Computed values

We ran scattering in proportion to the density of states in r2SCAN with spin-orbit coupling on Na₂GeB₃ in R-3m (temperature: 300, doping: 20) and found that its S (n-type, 10²⁰ cm⁻³, 300 K, τ ∝ 1/DOS) is -98 μV K⁻¹ and its thermoelectric power for 10²⁰ holes/cm³ at room temperature in the DOS scattering model is 173 μV K⁻¹.
When FrCs₄AgBi₂ in R-3m (temperature: 300, doping: 20) is calculated with scattering in proportion to the density of states in r2SCAN with spin-orbit coupling, the S (n-type, 10²⁰ cm⁻³, 300 K, τ ∝ 1/DOS) is -8 μV K⁻¹ and the thermoelectric power for 10²⁰ holes/cm³ at room temperature in the DOS scattering model is 154 μV K⁻¹.